Relaxed structures from a DFT study of Ni on Ga's site at the Ga core of the perfect 60° dislocation in GaP (F-43m)

They can include metastable forms and reference structures, such as a clean host or a free molecule. Learned potentials proposed many of the starting structures, and made any amorphous part.

The defect in the dipole's cell (Ga287NiP288, charge -3), relaxed in r2SCAN:
576
Lattice="18.2202 -18.9769 -0.8794 21.7806 18.9769 0.4988 0 0 15.4207" pbc="T T T"
P 23.784 -0.435 -0.171
Ga 25.885 0.507 -0.225
P 22.11 -3.573 0.015
Ga 17.613 -2.767 -0.006
Ga 24.326 -2.749 0.028
P 20.059 -6.727 0.149
Ga 22.275 -5.932 0.134
P 15.463 -3.609 0.072
P 19.858 -16.211 0.185
Ga 15.486 -15.426 0.231
Ga 22.143 -15.411 0.188
P 22.301 -13.036 0.217
Ga 17.857 -12.256 0.239
Ga 24.573 -12.268 0.238
P 17.901 -9.893 0.242
P 24.624 -9.87 0.218
Ga 20.114 -9.091 0.204
P 26.882 -6.628 0.202
Ga 15.626 -5.958 0.202
P 29.171 -3.263 0.199
P 15.645 -13.064 0.291
Ga 26.878 -9.049 0.261
Ga 29.136 -5.715 0.268
P 10.657 -0.668 0.267
Ga 13.511 -9.134 0.351
P 13.463 -6.802 0.355
Ga 11.179 -2.939 0.381
P 11.319 -9.915 0.468
Ga 31.631 -2.592 0.47
Ga 9.098 -6.154 0.576
P 38.897 -0.42 0.627
P 6.88 -6.817 0.677
P 9.092 -3.86 0.701
P 32.24 -0.278 0.676
Ga 34.537 0.424 0.651
Ga 4.981 -2.758 0.836
P 35.048 2.759 0.779
P 28.687 2.974 0.949
Ga 30.838 3.774 0.928
Ga 33.088 6.742 0.903
P 5.519 -0.434 1.032
Ga 7.866 0.295 1.044
Ga 1.173 0.418 1.003
P 30.875 6.08 0.984
Ga 26.582 6.654 1.027
P 8.488 2.632 1.109
Ga 28.661 9.836 1.089
Ga 10.909 3.326 1.238
P 10.88 5.784 1.218
P 26.48 9.027 1.164
P 13.132 9.097 1.242
Ga 24.511 3.546 1.277
P 24.365 5.914 1.285
Ga 13.127 6.671 1.291
P 19.877 9.076 1.331
Ga 15.392 9.886 1.309
Ga 22.101 9.872 1.297
P 22.149 12.239 1.33
P 15.452 12.277 1.313
Ga 24.368 13.051 1.287
P 15.619 2.732 1.425
P 17.695 5.916 1.369
Ga 19.922 6.705 1.359
Ga 17.725 13.04 1.351
P 17.92 15.407 1.408
P 24.535 15.413 1.369
Ga 20.204 16.213 1.414
P 13.858 -0.51 1.509
P 22.325 2.752 1.463
Ga 17.84 3.543 1.454
Ga 16.008 0.372 1.611
P 20.506 -0.422 1.712
P 27.152 -0.313 1.749
Ga 22.674 0.41 1.708
P 18.752 -3.573 1.944
Ga 20.941 -2.766 1.913
Ga 29.064 0.946 1.945
P 25.574 -3.499 1.996
Ga 14.341 -2.813 1.981
P 16.54 -16.232 2.146
Ga 18.783 -15.41 2.118
Ga 21.191 -12.244 2.144
P 21.242 -9.872 2.135
Ga 23.482 -9.079 2.136
P 16.739 -6.745 2.131
P 23.447 -6.701 2.077
Ga 18.928 -5.932 2.069
Ga 25.684 -5.873 2.107
Ga 27.829 -2.598 2.054
P 18.952 -13.044 2.159
Ga 14.584 -12.251 2.232
P 27.998 -9.902 2.207
Ga 16.8 -9.099 2.174
P 30.266 -6.596 2.224
P 14.608 -9.908 2.264
Ga 12.364 -6.042 2.299
P 12.252 -3.72 2.288
Ga 10.215 -9.179 2.416
Ga 32.559 -5.866 2.355
P 32.719 -3.483 2.403
P 10.197 -6.868 2.48
Ga 35.063 -2.743 2.462
Ga 5.844 -5.991 2.626
P 35.577 -0.41 2.567
Ga 37.857 0.4 2.562
P 5.93 -3.646 2.736
Ga 8.14 -2.983 2.668
Ga 31.336 0.667 2.666
Ga 34.078 3.629 2.731
P 31.888 2.948 2.827
P 34.167 5.962 2.811
P 2.208 -0.401 2.926
Ga 27.666 3.707 2.945
Ga 29.792 6.8 2.935
P 8.757 -0.711 2.996
Ga 4.498 0.409 2.957
P 5.014 2.751 2.992
Ga 7.363 3.479 3.03
P 27.603 6.03 3.046
P 29.767 9.119 3.007
P 7.467 5.879 3.052
Ga 9.751 6.642 3.126
Ga 25.405 9.851 3.105
P 12.168 2.616 3.205
P 14.301 5.894 3.242
Ga 23.262 6.709 3.206
P 16.52 9.083 3.244
P 23.195 9.072 3.212
Ga 12.01 9.947 3.15
P 25.42 12.211 3.184
Ga 12.613 0.243 3.325
P 25.565 2.797 3.287
Ga 14.406 3.501 3.311
P 21.051 5.917 3.288
Ga 16.545 6.7 3.281
Ga 18.765 9.867 3.257
P 18.826 12.239 3.275
Ga 21.069 13.038 3.266
P 21.262 15.403 3.331
Ga 23.509 16.234 3.309
P 19.004 2.753 3.407
Ga 21.205 3.553 3.37
P 17.188 -0.422 3.59
Ga 19.366 0.398 3.6
Ga 25.992 0.49 3.63
P 23.851 -0.405 3.673
P 15.466 -3.606 3.928
P 22.12 -3.557 3.871
Ga 17.616 -2.764 3.851
Ga 24.34 -2.74 3.881
P 19.861 -16.212 4.036
Ga 22.144 -15.412 4.041
P 20.065 -6.719 4.004
Ga 22.283 -5.922 3.988
Ga 15.5 -15.424 4.088
P 15.65 -13.062 4.146
P 22.302 -13.036 4.072
Ga 17.862 -12.252 4.094
Ga 24.573 -12.269 4.093
P 17.905 -9.889 4.097
P 24.624 -9.872 4.074
Ga 20.119 -9.085 4.059
Ga 26.878 -9.053 4.117
P 26.882 -6.633 4.058
Ga 15.629 -5.955 4.058
Ga 29.137 -5.725 4.125
P 29.171 -3.272 4.054
P 10.655 -0.664 4.122
Ga 13.517 -9.129 4.207
P 13.466 -6.798 4.211
Ga 11.181 -2.934 4.236
P 11.324 -9.907 4.324
Ga 31.634 -2.616 4.33
Ga 9.102 -6.144 4.434
P 6.882 -6.799 4.535
P 38.894 -0.42 4.483
Ga 34.564 0.42 4.511
P 9.093 -3.853 4.557
P 32.269 -0.306 4.552
P 35.065 2.758 4.638
Ga 4.981 -2.76 4.688
Ga 30.897 3.789 4.781
Ga 33.108 6.752 4.76
P 5.518 -0.435 4.887
Ga 7.865 0.295 4.898
Ga 1.172 0.417 4.86
P 28.732 3 4.914
P 30.888 6.092 4.85
P 8.486 2.632 4.964
Ga 26.517 6.772 4.999
P 26.465 9.106 5.043
Ga 28.669 9.858 4.956
Ga 10.907 3.327 5.094
P 10.879 5.785 5.074
Ga 13.126 6.672 5.147
P 13.132 9.098 5.098
Ga 22.103 9.871 5.146
Ga 24.37 13.045 5.126
Ga 24.487 3.584 5.217
P 17.698 5.918 5.221
P 24.344 5.938 5.152
Ga 19.925 6.707 5.208
P 19.879 9.077 5.183
Ga 15.392 9.886 5.164
P 22.15 12.238 5.181
P 15.452 12.276 5.168
Ga 17.726 13.04 5.206
P 24.536 15.408 5.217
P 15.619 2.734 5.279
P 22.322 2.755 5.324
Ga 17.84 3.545 5.307
P 17.92 15.407 5.264
Ga 20.205 16.213 5.269
P 13.858 -0.508 5.363
Ga 16.008 0.374 5.466
P 20.542 -0.411 5.566
P 27.159 -0.316 5.636
Ga 22.724 0.413 5.57
P 18.76 -3.565 5.8
Ga 14.342 -2.81 5.836
Ga 20.951 -2.758 5.772
Ga 29.08 0.895 5.815
P 23.45 -6.695 5.933
Ga 18.935 -5.925 5.924
P 25.58 -3.492 5.854
Ga 27.841 -2.615 5.918
P 16.557 -16.235 5.997
Ga 18.794 -15.408 5.971
P 18.957 -13.041 6.014
Ga 21.194 -12.241 5.999
P 21.245 -9.868 5.99
Ga 16.806 -9.094 6.03
Ga 23.485 -9.075 5.991
P 16.745 -6.739 5.986
Ga 25.688 -5.87 5.962
Ga 14.594 -12.246 6.089
P 14.614 -9.903 6.12
P 27.997 -9.902 6.064
P 30.265 -6.596 6.084
P 12.253 -3.715 6.143
Ga 12.367 -6.037 6.155
Ga 32.559 -5.873 6.213
Ga 10.223 -9.171 6.275
P 10.199 -6.862 6.336
P 32.72 -3.493 6.264
Ga 35.064 -2.747 6.318
P 35.578 -0.414 6.434
Ga 37.86 0.399 6.422
Ga 5.845 -5.981 6.487
Ga 8.141 -2.977 6.525
Ga 31.36 0.692 6.512
P 5.93 -3.638 6.592
Ga 34.095 3.636 6.586
P 31.898 2.966 6.687
P 34.176 5.968 6.669
P 2.206 -0.406 6.782
Ga 4.496 0.407 6.813
P 5.011 2.75 6.848
Ga 29.804 6.817 6.806
P 8.758 -0.707 6.851
Ga 7.362 3.478 6.886
Ga 27.677 3.74 6.895
P 7.466 5.879 6.908
P 27.608 6.06 6.93
P 29.772 9.132 6.867
Ga 9.75 6.641 6.982
Ga 12.009 9.947 7.007
Ga 25.383 9.903 6.983
P 25.413 12.247 7.045
P 12.168 2.618 7.059
P 14.303 5.896 7.096
P 21.041 5.922 7.145
Ga 16.548 6.701 7.136
Ga 23.242 6.725 7.085
P 16.522 9.085 7.1
P 23.188 9.085 7.071
Ga 18.768 9.867 7.113
P 18.828 12.24 7.13
Ga 21.072 13.036 7.121
Ga 12.614 0.244 7.18
P 25.581 2.813 7.172
Ga 14.406 3.502 7.165
Ga 21.197 3.558 7.234
P 21.263 15.402 7.187
Ga 23.512 16.226 7.164
P 19 2.754 7.259
P 17.194 -0.419 7.439
Ga 19.373 0.4 7.448
P 23.898 -0.383 7.549
Ga 26.057 0.512 7.571
P 22.132 -3.544 7.728
Ga 17.618 -2.761 7.705
Ga 24.355 -2.724 7.747
Ga 22.29 -5.911 7.846
P 15.468 -3.603 7.782
P 19.857 -16.212 7.895
Ga 15.518 -15.424 7.934
Ga 22.142 -15.411 7.899
P 22.301 -13.035 7.927
Ga 24.573 -12.267 7.949
Ga 17.867 -12.249 7.949
P 24.624 -9.868 7.93
Ga 20.123 -9.079 7.915
P 20.071 -6.711 7.86
P 26.882 -6.626 7.916
Ga 15.632 -5.952 7.913
P 29.168 -3.263 7.921
P 15.657 -13.06 8.001
P 17.909 -9.884 7.953
Ga 26.878 -9.049 7.974
Ga 29.134 -5.718 7.985
P 10.656 -0.661 7.977
Ga 13.521 -9.125 8.062
P 13.469 -6.794 8.066
Ga 11.181 -2.931 8.092
P 11.329 -9.901 8.181
Ga 31.624 -2.614 8.181
Ga 9.103 -6.141 8.291
P 38.89 -0.42 8.345
P 6.883 -6.794 8.392
P 9.094 -3.849 8.413
P 32.231 -0.305 8.407
Ga 34.54 0.418 8.37
Ga 4.982 -2.758 8.547
P 35.091 2.751 8.48
Ga 33.114 6.758 8.619
P 5.519 -0.435 8.743
Ga 1.17 0.417 8.716
Ga 30.893 3.794 8.651
P 30.897 6.098 8.711
Ga 7.866 0.295 8.755
P 8.488 2.632 8.82
P 28.744 2.996 8.806
Ga 28.669 9.864 8.82
Ga 10.909 3.326 8.949
P 10.88 5.785 8.93
Ga 26.497 6.816 8.87
P 26.455 9.14 8.898
P 24.337 5.949 9.013
Ga 13.128 6.671 9.002
P 13.133 9.098 8.954
P 19.879 9.078 9.041
Ga 15.393 9.886 9.021
Ga 22.102 9.873 9.013
P 22.15 12.239 9.04
P 15.453 12.277 9.027
Ga 24.369 13.048 9
P 15.618 2.734 9.132
Ga 24.472 3.595 9.103
P 17.697 5.918 9.077
Ga 19.923 6.708 9.073
Ga 17.726 13.04 9.062
P 17.919 15.408 9.123
P 24.536 15.411 9.079
Ga 20.204 16.212 9.126
P 13.859 -0.508 9.216
P 22.31 2.76 9.179
Ga 17.839 3.545 9.164
Ga 16.009 0.374 9.318
P 20.533 -0.41 9.414
Ga 22.711 0.418 9.422
Ga 20.951 -2.755 9.627
P 27.252 -0.224 9.579
P 18.76 -3.564 9.654
P 25.599 -3.459 9.714
Ga 14.343 -2.809 9.691
Ga 18.785 -15.409 9.831
P 21.248 -9.864 9.845
Ga 23.488 -9.067 9.847
P 16.746 -6.737 9.841
P 23.457 -6.684 9.789
Ga 18.936 -5.923 9.78
Ga 25.695 -5.846 9.819
Ga 27.859 -2.545 9.79
P 16.542 -16.232 9.862
P 18.956 -13.041 9.871
Ga 14.599 -12.24 9.943
Ga 21.194 -12.239 9.855
P 27.998 -9.9 9.919
Ga 16.808 -9.091 9.886
P 30.265 -6.594 9.94
P 14.617 -9.899 9.975
Ga 12.367 -6.037 10.011
P 12.253 -3.715 9.998
Ga 10.221 -9.169 10.132
Ga 32.558 -5.863 10.07
P 32.711 -3.48 10.123
P 10.201 -6.86 10.192
Ga 35.056 -2.742 10.175
Ga 5.844 -5.985 10.348
P 35.553 -0.407 10.299
Ga 37.842 0.402 10.28
Ga 29.012 1.155 10.313
P 5.93 -3.642 10.45
Ga 8.14 -2.98 10.382
Ga 31.348 0.687 10.371
Ga 34.143 3.646 10.423
P 31.978 2.947 10.494
P 34.187 5.974 10.523
P 2.208 -0.403 10.637
P 8.758 -0.71 10.708
Ga 4.498 0.408 10.668
P 5.013 2.751 10.704
Ga 7.363 3.478 10.742
Ga 27.611 3.863 10.682
Ga 29.801 6.819 10.667
P 29.774 9.136 10.726
P 7.467 5.88 10.763
P 27.581 6.15 10.796
Ga 9.751 6.642 10.837
P 12.169 2.616 10.915
P 23.189 9.08 10.934
Ga 12.01 9.949 10.862
Ga 25.393 9.877 10.872
P 25.416 12.23 10.912
Ga 12.615 0.242 11.034
P 25.566 2.831 11.037
Ga 14.407 3.501 11.02
P 14.303 5.894 10.951
P 21.044 5.921 11.004
Ga 16.547 6.7 10.993
Ga 23.252 6.719 10.965
P 16.521 9.083 10.956
Ga 18.767 9.867 10.97
P 18.827 12.239 10.986
Ga 21.071 13.037 10.979
P 21.263 15.402 11.042
Ga 23.51 16.231 11.022
P 18.999 2.754 11.114
Ga 21.198 3.557 11.104
P 17.187 -0.422 11.291
Ga 19.365 0.4 11.3
P 23.84 -0.382 11.405
Ga 25.986 0.501 11.411
P 15.465 -3.607 11.637
P 22.128 -3.547 11.583
Ga 17.615 -2.764 11.56
Ga 24.346 -2.715 11.599
P 20.069 -6.714 11.715
Ga 22.287 -5.913 11.701
P 19.857 -16.211 11.751
Ga 15.496 -15.425 11.805
Ga 22.142 -15.41 11.753
P 22.302 -13.035 11.782
Ga 17.862 -12.251 11.806
Ga 24.573 -12.266 11.803
P 17.907 -9.887 11.808
P 24.625 -9.868 11.784
Ga 20.121 -9.081 11.77
Ga 26.878 -9.046 11.827
P 26.883 -6.623 11.77
Ga 15.628 -5.957 11.768
Ga 29.135 -5.712 11.838
P 29.173 -3.259 11.777
P 10.656 -0.664 11.832
P 15.652 -13.062 11.859
Ga 13.512 -9.134 11.917
P 13.464 -6.801 11.921
Ga 11.18 -2.935 11.948
P 11.321 -9.918 12.033
Ga 31.623 -2.588 12.045
Ga 9.101 -6.147 12.148
P 6.882 -6.804 12.25
P 38.893 -0.419 12.193
Ga 34.515 0.425 12.245
P 9.093 -3.854 12.269
P 32.209 -0.276 12.3
Ga 4.981 -2.759 12.403
P 35.061 2.759 12.357
P 28.773 2.893 12.405
Ga 30.892 3.742 12.416
Ga 33.088 6.737 12.468
P 5.519 -0.435 12.598
Ga 7.867 0.295 12.611
Ga 1.17 0.418 12.569
P 30.88 6.055 12.557
P 8.488 2.632 12.675
Ga 28.663 9.852 12.685
Ga 10.909 3.325 12.804
P 10.88 5.784 12.784
Ga 26.55 6.736 12.836
P 13.133 9.097 12.808
P 26.467 9.086 12.784
P 17.696 5.916 12.933
P 24.35 5.931 12.88
Ga 13.127 6.671 12.857
Ga 19.923 6.706 12.929
P 19.878 9.076 12.897
Ga 15.392 9.887 12.875
Ga 22.101 9.873 12.871
P 22.149 12.239 12.896
P 15.452 12.278 12.88
Ga 17.726 13.041 12.917
Ga 24.368 13.049 12.855
P 24.535 15.412 12.934
P 15.618 2.731 12.988
P 22.327 2.765 13.04
Ga 17.839 3.543 13.019
Ga 24.523 3.571 13.021
P 17.919 15.408 12.974
Ga 20.203 16.213 12.98
P 13.857 -0.512 13.072
Ga 16.007 0.371 13.173
P 20.507 -0.417 13.269
Ga 22.675 0.422 13.281
P 27.164 -0.271 13.392
P 18.753 -3.571 13.509
Ga 14.339 -2.815 13.546
Ga 20.942 -2.761 13.48
P 23.451 -6.694 13.643
Ga 18.93 -5.93 13.634
P 25.585 -3.477 13.565
Ga 27.838 -2.553 13.628
P 16.545 -16.233 13.718
Ga 18.785 -15.408 13.686
P 18.954 -13.042 13.726
Ga 21.193 -12.241 13.71
P 21.245 -9.869 13.7
Ga 16.801 -9.098 13.74
Ga 23.485 -9.074 13.701
P 16.741 -6.744 13.696
Ga 25.687 -5.856 13.673
Ga 14.582 -12.25 13.798
P 14.609 -9.907 13.83
P 27.998 -9.9 13.772
P 30.266 -6.595 13.792
Ga 12.358 -6.048 13.865
Ga 32.559 -5.864 13.923
P 12.25 -3.724 13.853
Ga 10.201 -9.199 13.982
P 10.193 -6.883 14.045
P 32.717 -3.483 13.972
Ga 35.06 -2.743 14.028
P 35.578 -0.411 14.142
Ga 37.856 0.4 14.13
Ga 28.837 1.23 14.06
Ga 5.844 -5.986 14.2
Ga 8.14 -2.98 14.236
Ga 31.219 0.722 14.241
P 5.93 -3.642 14.305
Ga 34.057 3.635 14.292
P 31.862 2.976 14.378
Ni 27.829 3.417 14.421
P 34.166 5.965 14.377
P 2.208 -0.403 14.491
Ga 4.498 0.408 14.523
Ga 29.708 6.734 14.497
P 8.758 -0.71 14.563
P 5.013 2.751 14.558
Ga 7.363 3.479 14.596
P 27.656 5.679 14.572
P 7.467 5.88 14.618
P 29.761 9.074 14.572
Ga 9.751 6.642 14.691
Ga 12.01 9.949 14.716
Ga 25.395 9.885 14.715
P 12.168 2.615 14.77
P 14.302 5.893 14.807
Ga 16.547 6.699 14.848
Ga 23.25 6.715 14.803
P 16.52 9.083 14.811
P 23.191 9.08 14.787
Ga 18.766 9.867 14.825
P 18.826 12.239 14.841
P 25.415 12.235 14.766
Ga 21.07 13.037 14.833
Ga 12.614 0.24 14.891
P 25.738 2.822 14.864
Ga 14.407 3.5 14.876
Ga 21.197 3.551 14.946
P 21.042 5.918 14.86
P 21.262 15.403 14.897
Ga 23.51 16.231 14.877
P 18.997 2.752 14.972
P 17.182 -0.425 15.15
Ga 19.359 0.397 15.159
